Relaxed structures from a DFT study of these cases:
- C on O's site with added H near the interface of amorphous Al2O3 on bixbyite In2O3(001)
- C on O's site near the interface of amorphous Al2O3 on bixbyite In2O3(001)

They can include metastable forms and reference structures, such as a clean host or a free molecule. Learned potentials proposed many of the starting structures, and made any amorphous part.

A periodic cell (Al44CHIn48O137, charge +3), relaxed in r2SCAN:
231
Lattice="10.1571 0 0 0 10.1571 0 0 0 26.5713" pbc="T T T"
O 6.528 4.085 0.068
O 1.972 4.557 0.267
O 3.88 9.48 0.31
In 2.675 7.787 0.925
In 0.083 4.99 1.041
In 0.208 9.848 1.035
In 7.88 2.721 1.075
In 7.593 7.775 1.118
In 5.288 0.585 1.21
In 2.701 2.807 1.2
In 5.33 5.449 1.217
O 9.306 1.261 2.048
O 1.192 6.459 2.113
O 6.301 9.117 2.108
O 4.204 4.046 2.193
O 3.997 6.808 2.311
O 8.742 4.156 2.442
O 9.066 8.68 2.439
O 1.716 9.181 2.378
O 3.662 1.351 2.503
O 6.778 6.355 2.491
O 6.506 1.763 2.582
O 1.373 3.651 2.652
In 7.817 0.141 3.272
In 2.648 5.263 3.265
In 9.97 2.691 3.619
In 0.474 7.782 3.603
In 5.509 7.773 3.623
In 4.914 2.688 3.706
In 2.661 0.168 3.931
In 7.786 5.243 4.002
O 4.002 8.741 4.73
O 8.736 1.28 4.821
O 1.341 1.713 4.767
O 6.43 3.699 4.779
O 9.101 6.829 4.767
O 6.79 9.212 4.826
O 3.646 4.156 4.866
O 1.725 6.366 4.857
O 4.098 1.349 5.235
O 9.196 4.048 5.219
O 6.317 6.457 5.204
O 1.248 9.12 5.168
In 0.153 0.51 6.139
In 2.674 2.712 6.141
In 7.761 2.708 6.141
In 7.753 7.793 6.145
In 5.218 9.974 6.144
In 5.209 4.914 6.162
In 0.144 5.611 6.152
In 2.662 7.798 6.155
O 6.328 1.364 7.135
O 1.25 4.076 7.145
O 4.094 6.449 7.142
O 9.203 9.13 7.145
O 1.709 1.299 7.502
O 6.781 4.135 7.511
O 8.731 6.382 7.531
O 3.641 9.199 7.535
O 9.086 1.748 7.565
O 3.995 3.668 7.632
O 1.342 6.857 7.638
O 6.417 8.758 7.591
In 7.773 0.171 8.288
In 2.668 5.251 8.322
In 0.43 2.759 8.634
In 5.564 2.71 8.662
In 4.887 7.767 8.662
In 9.941 7.796 8.707
In 2.647 0.181 9.022
In 7.752 5.255 9.022
O 9.087 3.706 9.847
O 6.413 6.82 9.839
O 6.874 1.297 9.874
O 4.053 1.685 9.864
O 1.671 4.213 9.937
O 3.651 6.328 9.891
O 8.676 9.214 9.901
O 1.3 8.781 9.971
O 1.137 1.421 10.159
O 6.327 4.041 10.256
O 9.197 6.464 10.319
O 4.076 9.104 10.3
In 5.36 0.426 11.056
In 2.622 2.758 11.137
In 2.67 7.707 11.148
In 7.735 2.758 11.241
In 5.215 5.552 11.202
In 0.018 10.119 11.155
In 0.105 4.927 11.276
In 7.771 7.76 11.259
O 4.087 3.984 12.165
O 6.327 9.089 12.249
O 9.12 1.429 12.366
O 1.215 6.581 12.391
O 1.962 10.129 12.513
C 2.698 1.02 12.587
O 6.262 1.74 12.564
O 8.708 4.128 12.618
O 6.757 6.329 12.591
O 3.959 6.831 12.613
O 9.201 8.854 12.635
O 1.299 3.74 12.726
In 7.682 0.151 13.364
In 2.662 5.291 13.408
O 3.342 1.153 13.688
In 4.872 2.781 13.822
In 5.489 7.606 13.814
In 9.997 2.752 13.883
In 0.412 7.834 13.968
In 7.836 5.279 14.131
O 3.74 4.221 14.804
O 8.839 7.011 14.773
In 2.303 9.673 14.926
O 6.572 3.647 15.042
O 4.224 8.834 15.016
O 6.874 9.032 14.988
O 8.44 1.227 15.163
O 5.624 1.29 15.246
O 0.861 1.327 15.269
O 9.226 4.084 15.332
O 6.151 6.228 15.332
O 2.189 6.254 15.4
Al 7.054 2.117 15.779
Al 5.431 9.816 15.788
Al 7.982 8.018 15.926
Al 9.695 0.558 16.264
Al 3.021 4.789 16.323
Al 6.005 4.794 16.317
O 1.483 3.812 16.376
O 3.002 0.879 16.578
O 9.239 9.07 16.717
Al 10.054 4.653 16.757
Al 1.694 2.091 16.873
Al 1.659 6.913 16.959
O 4.605 4.043 17.125
O 10.135 6.394 17.181
H 3.515 0.568 17.338
O 7.469 4.819 17.409
O 7.218 7.636 17.437
O 7.224 2.033 17.52
O 5.595 9.8 17.511
O 0.34 1.213 17.704
O 2.773 5.847 17.811
O 1.421 8.4 17.911
Al 9.784 8.156 18.337
O 9.704 3.881 18.378
Al 7.633 6.261 18.442
O 2.369 2.812 18.482
Al 7.946 3.359 18.5
Al 4.114 3.199 18.606
Al 5.83 8.23 18.615
Al 6.403 0.787 18.707
O 4.079 7.952 18.896
O 4.865 1.705 19.279
O 6.172 6.54 19.332
Al 2.54 8.678 19.315
Al 0.642 0.727 19.409
Al 1.047 3.614 19.45
Al 3.333 6.168 19.515
O 8.919 6.944 19.473
O 6.699 9.406 19.64
O 9.636 9.527 19.558
O 2.353 0.232 19.703
O 6.839 3.894 19.718
O 4.257 4.522 19.727
O 7.644 1.468 19.939
O 0.28 2.227 20.284
O 1.852 4.879 20.339
O 2.046 7.314 20.282
Al 5.923 5.322 20.617
Al 8.148 9.848 20.675
Al 3.923 0.993 20.779
Al 6.525 2.583 20.957
O 4.299 6.316 21.192
Al 8.576 6.801 21.293
O 3.098 2.455 21.517
Al 3.714 4.191 21.494
O 5.548 1.241 21.7
Al 9.334 2.299 21.724
O 7.31 5.685 21.699
Al 1.642 6.176 21.692
O 3.708 9.518 21.732
O 5.466 3.953 21.824
O 7.873 8.385 21.793
O 9.149 0.54 21.992
O 10.04 6.123 22.04
O 7.796 2.973 22.104
Al 3.993 7.75 22.21
O 0.19 3.429 22.613
O 2.558 4.673 22.755
O 1.458 0.981 22.907
Al 1.866 2.862 22.882
O 2.397 7.374 22.852
Al 6.932 4.25 23.111
Al 2.904 0.01 23.183
Al 10.148 0.06 23.396
Al 6.936 8.309 23.359
Al 5.719 1.197 23.47
Al 9.934 4.99 23.464
O 5.211 7.785 23.489
O 0.098 8.56 23.927
O 6.902 10.046 23.957
O 4.088 0.941 24.078
O 6.158 2.748 24.138
O 6.108 5.436 24.137
O 8.404 4.676 24.186
O 7.945 7.372 24.425
Al 1.747 7.72 24.548
O 1.737 3.121 24.647
O 0.873 5.876 24.568
O 2.473 9.376 24.637
O 9.493 1.074 24.749
Al 4.832 6.392 24.892
Al 2.363 4.884 25.155
Al 7.459 5.793 25.288
Al 7.924 0.38 25.359
O 4.144 4.618 25.356
O 3.137 6.833 25.426
Al 9.434 7.785 25.388
Al 0.484 2.252 25.57
Al 5.29 3.282 25.576
Al 3.224 0.491 25.733
O 6.021 6.771 26.276
O 0.873 8.085 26.3
O 8.604 9.173 26.284
O 4.227 2.02 26.403
O 1.591 1.167 26.525
O 6.931 1.218 26.476
O 9.605 3.25 26.523
O 8.788 6.359 26.534

A periodic cell (Al44CHIn48O137, charge +3), relaxed in r2SCAN:
231
Lattice="10.1571 0 0 0 10.1571 0 0 0 26.5713" pbc="T T T"
O 6.532 4.093 0.067
O 1.982 4.568 0.27
O 3.887 9.493 0.309
In 2.681 7.8 0.92
In 0.089 5.001 1.04
In 0.214 9.86 1.03
In 7.887 2.732 1.071
In 7.598 7.787 1.112
In 5.295 0.6 1.206
In 2.707 2.816 1.2
In 5.338 5.461 1.214
O 9.312 1.274 2.046
O 1.196 6.472 2.112
O 6.307 9.13 2.104
O 4.209 4.06 2.191
O 4.002 6.821 2.308
O 8.745 4.169 2.439
O 9.07 8.693 2.435
O 1.72 9.195 2.374
O 3.668 1.364 2.502
O 6.783 6.37 2.489
O 6.51 1.777 2.579
O 1.377 3.663 2.651
In 7.822 0.155 3.267
In 2.651 5.278 3.261
In 9.971 2.707 3.617
In 0.476 7.796 3.598
In 5.51 7.79 3.619
In 4.919 2.702 3.702
In 2.662 0.184 3.928
In 7.788 5.258 3.999
O 4.002 8.757 4.729
O 8.734 1.297 4.818
O 1.341 1.727 4.763
O 6.43 3.717 4.778
O 9.101 6.847 4.764
O 6.79 9.23 4.823
O 3.649 4.173 4.862
O 1.726 6.382 4.855
O 4.098 1.367 5.232
O 9.195 4.065 5.218
O 6.316 6.475 5.201
O 1.246 9.136 5.165
In 0.15 0.525 6.135
In 2.673 2.732 6.134
In 7.758 2.726 6.139
In 0.142 5.631 6.15
In 7.752 7.812 6.141
In 5.216 9.992 6.14
In 5.207 4.933 6.159
In 2.659 7.816 6.153
O 6.322 1.385 7.138
O 1.251 4.097 7.136
O 4.093 6.469 7.145
O 9.199 9.148 7.146
O 1.706 1.319 7.492
O 6.776 4.156 7.512
O 8.725 6.401 7.529
O 3.636 9.219 7.533
O 9.08 1.763 7.561
O 3.991 3.689 7.629
O 1.337 6.877 7.639
O 6.413 8.775 7.587
In 7.764 0.19 8.286
In 2.669 5.275 8.32
In 0.424 2.783 8.618
In 5.56 2.737 8.663
In 4.882 7.79 8.662
In 9.929 7.812 8.71
In 2.642 0.205 9.015
In 7.738 5.285 9.022
O 9.079 3.73 9.829
O 6.865 1.318 9.879
O 4.052 1.709 9.861
O 1.662 4.239 9.92
O 3.653 6.349 9.902
O 6.404 6.853 9.85
O 8.656 9.232 9.901
O 1.295 8.801 9.964
O 1.129 1.446 10.141
O 6.316 4.078 10.261
O 9.173 6.489 10.325
O 4.073 9.132 10.297
In 5.35 0.451 11.067
In 2.62 2.794 11.115
In 2.673 7.734 11.145
In 0.008 10.142 11.13
In 7.728 2.788 11.225
In 5.216 5.599 11.231
In 0.096 4.946 11.257
In 7.741 7.785 11.28
O 4.082 4.018 12.158
O 9.124 1.458 12.348
O 1.218 6.576 12.343
O 6.299 9.13 12.294
O 1.938 0.012 12.487
C 2.691 1.054 12.548
O 6.267 1.774 12.574
O 8.695 4.151 12.597
O 6.713 6.391 12.634
O 9.183 8.872 12.614
O 1.296 3.761 12.71
O 3.941 6.895 12.656
In 7.693 0.192 13.332
In 2.663 5.308 13.401
O 3.351 1.171 13.635
In 4.869 2.797 13.816
In 10.001 2.773 13.863
In 5.422 7.687 13.929
In 0.4 7.804 13.897
In 7.789 5.26 14.114
O 8.879 6.94 14.732
O 3.752 4.238 14.794
In 2.179 9.676 14.833
O 7.043 8.949 14.963
O 6.565 3.62 15.055
O 4.169 8.927 15.121
O 8.37 1.178 15.18
O 0.793 1.306 15.217
O 5.545 1.272 15.292
O 9.217 4.071 15.312
O 6.131 6.217 15.341
O 2.169 6.232 15.386
H 6.598 9.504 15.628
Al 6.996 2.072 15.801
Al 8.122 7.91 15.957
Al 4.572 0.124 16.193
Al 9.668 0.559 16.263
O 1.497 3.759 16.349
Al 3.016 4.763 16.314
Al 5.999 4.78 16.325
O 3.005 0.82 16.491
Al 10.075 4.619 16.725
O 9.286 9.049 16.725
Al 1.753 2.023 16.845
Al 1.65 6.897 16.946
O 4.602 4.009 17.118
O 10.122 6.369 17.149
O 7.47 4.815 17.403
O 7.263 7.617 17.426
O 7.236 2.028 17.533
O 5.663 9.818 17.473
O 0.37 1.188 17.683
O 2.772 5.83 17.792
O 1.428 8.374 17.911
O 9.715 3.871 18.353
Al 7.662 6.248 18.447
Al 9.809 8.169 18.369
O 2.378 2.787 18.468
Al 7.958 3.369 18.484
Al 4.116 3.173 18.606
Al 5.86 8.226 18.573
Al 6.434 0.781 18.72
O 4.106 7.953 18.844
O 4.897 1.702 19.289
O 6.193 6.537 19.317
Al 2.576 8.685 19.282
Al 0.673 0.731 19.399
Al 1.059 3.608 19.422
Al 3.34 6.156 19.497
O 8.946 6.943 19.479
O 6.734 9.388 19.616
O 9.658 9.538 19.567
O 2.37 0.223 19.719
O 6.868 3.895 19.72
O 4.266 4.51 19.714
O 7.66 1.454 19.958
O 0.291 2.229 20.269
O 1.851 4.89 20.301
O 2.087 7.324 20.271
Al 5.94 5.326 20.609
Al 8.165 9.851 20.678
Al 3.935 0.986 20.773
Al 6.538 2.581 20.956
O 4.321 6.316 21.172
Al 8.592 6.806 21.298
O 3.113 2.454 21.509
Al 3.736 4.184 21.483
O 5.56 1.241 21.703
Al 9.343 2.3 21.71
O 7.324 5.69 21.696
Al 1.66 6.176 21.673
O 3.732 9.519 21.735
O 5.483 3.955 21.816
O 7.885 8.389 21.793
O 9.167 0.544 21.995
O 10.06 6.128 22.035
O 7.808 2.974 22.104
Al 4.005 7.748 22.196
O 0.2 3.43 22.6
O 2.564 4.677 22.72
O 2.412 7.371 22.844
O 1.476 0.988 22.909
Al 1.877 2.868 22.87
Al 6.948 4.253 23.107
Al 2.922 0.013 23.18
Al 0.008 0.068 23.396
Al 6.945 8.314 23.357
Al 5.73 1.202 23.47
Al 9.954 4.992 23.456
O 5.221 7.781 23.481
O 0.111 8.566 23.924
O 6.912 10.05 23.957
O 4.1 0.949 24.08
O 6.171 2.753 24.137
O 6.123 5.437 24.136
O 8.422 4.684 24.181
O 7.957 7.38 24.422
Al 1.76 7.724 24.538
O 1.743 3.14 24.638
O 0.887 5.883 24.564
O 2.486 9.379 24.633
O 9.506 1.082 24.748
Al 4.843 6.398 24.884
Al 2.37 4.897 25.162
O 4.151 4.625 25.341
Al 7.473 5.801 25.282
Al 7.935 0.389 25.355
O 3.147 6.839 25.424
Al 9.446 7.793 25.384
Al 0.493 2.266 25.563
Al 5.298 3.292 25.57
Al 3.233 0.5 25.729
O 6.03 6.779 26.27
O 0.882 8.095 26.297
O 8.614 9.181 26.28
O 4.235 2.032 26.401
O 1.601 1.179 26.518
O 6.943 1.226 26.475
O 9.615 3.26 26.521
O 8.798 6.368 26.531

A periodic cell (Al44CHIn48O137, charge +3), relaxed in r2SCAN:
231
Lattice="10.1571 0 0 0 10.1571 0 0 0 26.5713" pbc="T T T"
O 6.542 4.065 0.082
O 1.986 4.562 0.266
O 3.89 9.474 0.323
In 2.686 7.779 0.911
In 0.09 4.989 1.021
In 0.222 9.842 1.02
In 7.898 2.713 1.075
In 7.598 7.768 1.097
In 5.301 0.584 1.209
In 2.711 2.803 1.186
In 5.332 5.438 1.195
O 9.329 1.256 2.057
O 1.196 6.447 2.116
O 6.315 9.112 2.101
O 4.209 4.043 2.194
O 4.002 6.799 2.3
O 8.763 4.151 2.443
O 9.072 8.674 2.429
O 1.721 9.18 2.382
O 3.667 1.349 2.512
O 6.783 6.348 2.479
O 6.515 1.758 2.591
O 1.398 3.624 2.664
In 7.835 0.136 3.256
In 2.654 5.256 3.252
In 9.983 2.691 3.624
In 0.48 7.787 3.587
In 5.515 7.767 3.598
In 4.915 2.687 3.699
In 2.661 0.172 3.93
In 7.794 5.245 3.985
O 4.013 8.742 4.706
O 8.744 1.279 4.818
O 1.345 1.719 4.832
O 6.431 3.705 4.768
O 1.73 6.369 4.847
O 9.105 6.839 4.757
O 6.806 9.21 4.813
O 3.652 4.158 4.871
O 4.092 1.352 5.25
O 9.197 4.055 5.222
O 6.321 6.462 5.196
O 1.254 9.129 5.178
In 7.75 2.71 6.119
In 5.216 4.919 6.149
In 0.143 5.635 6.133
In 2.677 7.788 6.125
In 7.756 7.795 6.136
In 5.245 9.973 6.109
In 0.146 0.51 6.153
In 2.692 2.72 6.162
O 6.323 1.371 7.129
O 1.271 4.111 7.113
O 4.1 6.446 7.141
O 9.197 9.144 7.148
O 6.783 4.145 7.506
O 8.735 6.385 7.525
O 3.675 9.183 7.475
O 1.678 1.333 7.647
O 9.075 1.764 7.55
O 3.992 3.678 7.643
O 1.35 6.882 7.643
O 6.426 8.762 7.582
In 7.761 0.185 8.293
In 2.677 5.279 8.332
In 0.37 2.867 8.563
In 4.908 7.754 8.65
In 5.569 2.732 8.661
In 9.934 7.809 8.7
In 2.739 0.128 8.96
In 7.735 5.276 9.026
O 6.411 6.825 9.836
O 6.85 1.337 9.86
O 3.998 1.687 9.853
O 9.062 3.739 9.864
O 1.651 4.213 9.909
O 3.643 6.355 9.913
O 1.321 8.889 9.945
O 8.649 9.199 9.887
O 0.753 1.632 10.339
O 6.289 4.074 10.26
O 9.195 6.496 10.313
O 4.087 9.114 10.253
H 0.223 2.161 10.959
In 5.354 0.449 11.056
In 2.687 2.864 11.142
In 2.684 7.753 11.173
In 10.104 9.997 11.213
In 7.677 2.795 11.276
In 0.086 4.978 11.302
In 5.226 5.619 11.261
In 7.728 7.759 11.291
O 4.1 4.043 12.18
O 6.301 9.128 12.182
O 1.903 0.012 12.424
O 9.08 1.42 12.368
O 1.222 6.603 12.363
C 2.652 1.059 12.493
O 6.228 1.769 12.564
O 8.682 4.149 12.622
O 6.735 6.374 12.633
O 9.158 8.793 12.649
O 1.279 3.76 12.701
O 3.966 6.914 12.664
In 7.618 0.144 13.408
In 2.667 5.336 13.428
O 3.359 1.142 13.55
In 4.875 2.787 13.86
In 9.97 2.759 13.906
In 5.465 7.721 13.967
In 0.377 7.794 14.002
In 7.806 5.295 14.169
O 3.715 4.201 14.792
O 8.854 6.969 14.852
O 6.935 8.985 14.861
In 2.195 9.693 14.855
O 6.602 3.603 15.073
O 4.122 8.884 15.129
O 8.422 1.242 15.184
O 0.826 1.31 15.219
O 5.545 1.293 15.274
O 9.274 4.132 15.316
O 6.079 6.168 15.328
O 2.174 6.224 15.393
Al 7.002 2.041 15.822
Al 7.97 8.083 15.911
Al 4.668 0.061 16.155
Al 9.688 0.576 16.276
Al 3.037 4.748 16.331
Al 6.019 4.757 16.337
O 1.523 3.752 16.388
O 3.077 0.824 16.451
O 9.254 9.08 16.726
Al 10.115 4.638 16.754
Al 1.814 2.006 16.853
Al 1.703 6.905 16.962
O 4.619 3.984 17.114
O 0.036 6.375 17.211
O 7.485 4.817 17.41
O 7.21 7.634 17.406
O 7.249 2.021 17.554
O 5.604 9.838 17.563
O 0.42 1.181 17.684
O 2.829 5.836 17.793
O 1.459 8.403 17.888
Al 9.825 8.147 18.326
O 9.737 3.865 18.368
Al 7.648 6.276 18.416
O 2.417 2.769 18.488
Al 7.977 3.377 18.487
Al 4.148 3.17 18.619
Al 5.86 8.244 18.58
Al 6.446 0.772 18.746
O 4.114 7.937 18.879
O 4.938 1.729 19.345
O 6.195 6.531 19.323
Al 2.581 8.683 19.284
Al 0.693 0.714 19.399
Al 1.086 3.586 19.432
Al 3.407 6.184 19.49
O 8.933 6.947 19.458
O 6.759 9.373 19.638
O 9.687 9.515 19.558
O 2.392 0.218 19.735
O 6.883 3.879 19.727
O 4.294 4.519 19.712
O 7.684 1.435 19.982
O 2.085 7.301 20.247
O 0.308 2.209 20.273
O 1.887 4.846 20.343
Al 5.957 5.304 20.604
Al 8.195 9.83 20.674
Al 3.945 0.983 20.787
Al 6.532 2.559 20.954
O 4.327 6.307 21.188
Al 8.595 6.79 21.274
O 3.119 2.449 21.524
Al 3.725 4.192 21.48
O 5.566 1.22 21.724
Al 9.341 2.284 21.698
O 7.331 5.677 21.703
Al 1.666 6.172 21.654
O 3.743 9.506 21.749
O 5.482 3.943 21.819
O 7.909 8.372 21.799
O 9.185 0.527 21.998
O 10.066 6.115 22.02
O 7.807 2.956 22.108
Al 4.016 7.74 22.204
O 0.205 3.411 22.601
O 2.582 4.666 22.766
O 2.414 7.363 22.833
O 1.49 0.975 22.929
Al 1.885 2.856 22.875
Al 6.951 4.238 23.099
Al 2.935 0.001 23.189
Al 0.019 0.055 23.397
Al 9.958 4.981 23.441
Al 6.961 8.297 23.351
Al 5.742 1.184 23.48
O 5.234 7.764 23.49
O 0.123 8.553 23.93
O 6.922 10.029 23.966
O 4.113 0.928 24.1
O 6.182 2.734 24.15
O 6.127 5.412 24.143
O 8.431 4.669 24.177
O 7.966 7.364 24.425
Al 1.766 7.706 24.525
O 1.751 3.123 24.648
O 0.881 5.877 24.566
O 2.499 9.356 24.64
O 9.514 1.06 24.757
Al 4.854 6.388 24.88
Al 2.38 4.882 25.143
Al 7.486 5.786 25.271
Al 7.944 0.367 25.358
O 4.164 4.614 25.382
O 3.153 6.82 25.411
Al 9.46 7.769 25.38
Al 0.499 2.246 25.56
Al 5.31 3.275 25.576
Al 3.242 0.477 25.733
O 6.041 6.766 26.271
O 0.891 8.077 26.305
O 8.626 9.158 26.281
O 4.247 2.013 26.413
O 1.609 1.162 26.522
O 6.96 1.196 26.492
O 9.624 3.237 26.527
O 8.805 6.347 26.531

A periodic cell (Al44CIn48O137, charge +6), relaxed in HSE06:
230
Lattice="10.1571 0 0 0 10.1571 0 0 0 26.5713" pbc="T T T"
O 6.52 4.041 0.075
O 2.023 4.53 0.315
O 3.912 9.511 0.285
In 0.09 5.018 0.939
In 2.732 7.808 0.851
In 7.921 2.714 1.013
In 0.244 9.845 0.975
In 5.342 0.593 1.149
In 7.621 7.769 1.05
In 2.753 2.768 1.207
In 5.364 5.421 1.182
O 9.333 1.241 2.001
O 1.191 6.417 2.084
O 6.337 9.107 2.05
O 4.02 6.794 2.248
O 4.248 4.054 2.267
O 1.735 9.143 2.322
O 8.821 4.13 2.399
O 6.82 6.34 2.445
O 9.086 8.665 2.402
O 3.728 1.316 2.506
O 6.55 1.743 2.557
O 1.495 3.555 2.737
In 7.844 0.113 3.205
In 2.662 5.251 3.176
In 9.991 2.639 3.534
In 0.48 7.746 3.524
In 5.547 7.769 3.523
In 4.973 2.631 3.691
In 2.703 0.076 3.848
In 7.858 5.219 3.914
O 1.311 1.562 4.679
O 6.509 3.687 4.736
O 9.15 6.766 4.734
O 4.037 8.674 4.686
O 8.753 1.23 4.779
O 1.786 6.273 4.821
O 6.819 9.184 4.783
O 3.724 4.045 5.014
O 6.36 6.469 5.125
O 1.269 9.032 5.113
O 4.11 1.289 5.241
O 9.245 3.977 5.218
In 2.565 2.588 5.949
In 5.305 4.963 6.015
In 0.139 0.403 6.065
In 7.786 2.632 6.073
In 0.186 5.539 6.083
In 2.683 7.728 6.066
In 7.793 7.754 6.077
In 5.247 9.898 6.092
O 6.364 1.307 7.111
O 1.445 4.006 7.144
O 9.211 9.058 7.111
O 4.087 6.222 7.204
O 1.73 1.24 7.454
O 9.107 1.686 7.529
O 6.555 4.074 7.522
O 8.729 6.272 7.484
O 1.301 6.833 7.546
O 6.434 8.689 7.54
O 3.658 9.058 7.467
In 7.794 0.085 8.253
In 2.531 5.377 8.384
In 0.477 2.659 8.598
In 4.92 7.693 8.629
In 5.749 2.558 8.729
In 9.925 7.724 8.674
In 2.691 0.081 8.948
In 7.748 5.187 8.989
O 4.054 1.771 9.656
O 9.098 3.613 9.772
O 6.415 6.729 9.787
O 6.901 1.182 9.888
O 1.689 4.141 9.872
O 3.658 6.282 9.924
O 1.337 8.685 9.903
O 8.711 9.146 9.854
O 1.267 1.329 10.184
O 4.134 9.075 10.196
O 6.366 3.971 10.272
O 9.211 6.388 10.28
In 5.33 0.386 11.1
In 2.676 2.703 11.073
In 0.068 10.023 11.099
In 0.114 4.82 11.215
In 5.235 5.481 11.21
In 2.746 7.71 11.198
In 7.761 7.709 11.182
In 7.779 2.674 11.259
O 3.441 0.928 12.211
O 4.096 3.862 12.226
O 6.365 9.033 12.206
O 9.187 1.339 12.308
O 1.284 6.367 12.355
O 6.785 6.284 12.499
O 6.293 1.707 12.551
O 1.343 3.538 12.614
O 8.77 4.072 12.564
O 9.242 8.78 12.558
O 2.002 9.378 12.57
O 3.986 6.691 12.658
C 2.727 0.2 13.03
In 7.715 0.121 13.327
In 2.678 5.085 13.391
In 0.339 7.637 13.72
In 5.565 7.582 13.777
In 4.785 2.672 13.894
In 10.014 2.71 13.887
In 7.813 5.228 14.03
O 2.753 0.503 14.218
O 8.877 6.915 14.735
O 6.445 3.683 14.936
O 7.034 9.022 14.923
O 3.4 3.993 14.966
O 8.451 1.245 15.062
O 4.466 8.703 15.129
O 5.67 1.263 15.169
O 6.241 6.237 15.227
O 9.039 3.953 15.291
O 1.657 7.596 15.279
O 0.788 1.61 15.448
Al 7.097 2.202 15.649
Al 5.626 9.799 15.799
Al 8.132 8.02 15.914
In 2.659 9.225 15.922
O 1.217 5.042 16.113
Al 9.648 0.703 16.313
Al 6.113 4.884 16.275
O 9.325 9.166 16.644
Al 2.922 4.481 16.689
Al 9.656 4.841 16.687
O 3.122 0.68 16.927
Al 1.812 1.762 16.93
Al 1.407 6.716 16.859
O 4.779 4.132 17.118
O 7.613 4.895 17.321
O 9.766 6.597 17.282
O 7.234 2.087 17.385
O 7.287 7.7 17.398
O 5.835 9.822 17.494
O 2.886 6.027 17.628
O 0.373 1.143 17.801
O 2.198 3.233 17.833
O 1.451 8.333 17.881
O 9.647 3.908 18.277
Al 9.813 8.223 18.336
Al 7.806 6.351 18.388
Al 7.999 3.223 18.539
Al 5.942 8.285 18.599
Al 6.516 0.819 18.661
Al 4.991 3.44 18.694
O 4.177 8.058 18.828
Al 1.032 3.719 19.205
Al 2.621 8.747 19.235
O 5.013 1.762 19.299
O 6.292 6.567 19.266
Al 3.319 6.234 19.405
Al 0.685 0.744 19.502
O 6.596 3.877 19.465
O 8.953 7.056 19.559
O 9.701 9.54 19.6
O 2.398 0.283 19.731
O 7.772 1.725 19.742
O 4.142 4.567 19.673
O 6.824 9.501 19.669
O 1.736 5.037 20.068
O 0.399 2.342 20.21
O 2.164 7.411 20.266
Al 5.925 5.507 20.642
Al 3.987 1.002 20.732
Al 8.261 9.736 20.716
Al 6.53 2.605 20.9
O 4.389 6.416 21.105
Al 8.641 6.807 21.318
Al 3.765 4.138 21.407
O 3.169 2.435 21.498
Al 9.386 2.367 21.622
O 7.367 5.677 21.645
Al 1.675 6.188 21.581
O 5.641 1.252 21.67
O 5.509 4.002 21.723
O 3.779 9.563 21.727
O 7.922 8.372 21.841
O 9.198 0.602 21.918
O 7.844 3.067 21.952
O 10.1 6.133 22.042
Al 4.006 7.789 22.162
O 2.528 4.687 22.512
O 0.203 3.421 22.613
Al 1.892 2.894 22.815
O 2.437 7.352 22.815
O 1.497 1.016 22.882
Al 2.958 0.065 23.149
Al 6.998 4.278 23.055
Al 0.033 0.101 23.357
Al 5.766 1.215 23.438
Al 10.016 4.996 23.447
Al 6.939 8.333 23.367
O 5.228 7.786 23.466
O 0.142 8.596 23.89
O 6.939 10.067 23.937
O 4.138 0.984 24.065
O 6.215 2.778 24.076
O 8.458 4.715 24.137
O 6.154 5.444 24.093
O 7.976 7.415 24.415
Al 1.801 7.736 24.488
O 1.789 3.188 24.595
O 0.936 5.876 24.578
O 2.532 9.392 24.588
O 9.537 1.094 24.717
Al 4.87 6.403 24.846
Al 2.397 4.91 25.215
Al 7.507 5.836 25.218
Al 7.976 0.391 25.322
O 4.175 4.636 25.299
Al 9.486 7.82 25.343
O 3.176 6.843 25.427
Al 0.542 2.281 25.512
Al 5.321 3.292 25.515
Al 3.265 0.509 25.693
O 6.064 6.747 26.247
O 0.917 8.108 26.266
O 8.653 9.19 26.261
O 6.978 1.216 26.442
O 4.267 2.043 26.392
O 1.636 1.194 26.488
O 9.652 3.258 26.484
O 8.831 6.373 26.487
